Calculated properties

PET-MAD-S 1.6 (machine-learned potential) gives Cs3K2AuAs2 [R-3m] a shear modulus (Hill average) of 9.82 GPa, a Young's modulus (Hill average) of 25.13 GPa, an elastic constant C11 of 34.48 GPa, an elastic constant C12 of 12.20 GPa, an elastic constant C13 of 6.74 GPa and an elastic constant C33 of 51.75 GPa.

PBEsol predicts that Ba4 Se3 Te1 [Pmmm, #47] has a shear modulus (Hill average) of 21.34 GPa, a Young's modulus (Hill average) of 53.89 GPa, a Poisson's ratio (Hill average) of 0.263, a longitudinal speed of sound in a polycrystal of 3.595 km/s, a transverse speed of sound in a polycrystal of 2.039 km/s and an elastic Debye temperature of 202.6 K.

PET-OMat-S (machine-learned potential) predicts that Cr2 Mn3 V1 [P4/mmm, #123] has a shear modulus (Hill average) of 102.3 GPa, a Young's modulus (Hill average) of 261.7 GPa, an elastic constant C11 of 351.3 GPa, an elastic constant C12 of 120.2 GPa, an elastic constant C13 of 120.6 GPa and an elastic constant C33 of 349.3 GPa.

Stillinger-Weber (force field) gives Cd2Zn6SeS5Te2 [Cm] a shear modulus (Hill average) of 33.93 GPa, a Young's modulus (Hill average) of 88.74 GPa, a highest zone-centre vibration of the computed cell of 429.0 cm⁻¹, an energy of mixing from CdZn3Se3Te and CdZn3S3Te in the Imm2 structure of 0.157 meV/atom, a Poisson's ratio (Hill average) of 0.308 and a longitudinal speed of sound in a polycrystal of 5.000 km/s.

PET-OMAD-S (machine-learned potential) predicts that Sc4AsS3 [I4/mmm] has a shear modulus (Hill average) of 57.66 GPa, a Young's modulus (Hill average) of 145.8 GPa, an elastic constant C11 of 250.7 GPa, an elastic constant C12 of 28.49 GPa, an elastic constant C13 of 29.13 GPa and an elastic constant C33 of 251.3 GPa.

SevenNet-l3i5 (machine-learned potential) predicts that Nb1 Ta8 [I4/mmm, #139] has a shear modulus (Hill average) of 19.75 GPa, a Young's modulus (Hill average) of 57.32 GPa, an elastic constant C11 of 235.2 GPa, an elastic constant C12 of 174.8 GPa, an elastic constant C13 of 174.7 GPa and an elastic constant C33 of 234.4 GPa.

MACE-MPA-0 (machine-learned potential) predicts that Bi3 La3 Li3 Sb1 [Cc, #9] has a shear modulus (Hill average) of 28.60 GPa, a Young's modulus (Hill average) of 69.54 GPa, a highest zone-centre vibration of the computed cell of 386.4 cm⁻¹, an energy of mixing from La3Li3Bi4 and La3Li3Sb4 in the I-43d structure of 0.781 meV/atom, a Poisson's ratio (Hill average) of 0.215 and a longitudinal speed of sound in a polycrystal of 3.270 km/s.

PBEsol predicts that Ag2TlInS4 [I-4] has a shear modulus (Hill average) of 15.24 GPa, a Young's modulus (Hill average) of 42.15 GPa, a highest zone-centre vibration of the computed cell of 296.4 cm⁻¹, an energy of mixing from AgInS2 and AgTlS2 in the I-42d structure of 1.629 meV/atom, a Poisson's ratio (Hill average) of 0.383 and a longitudinal speed of sound in a polycrystal of 3.776 km/s.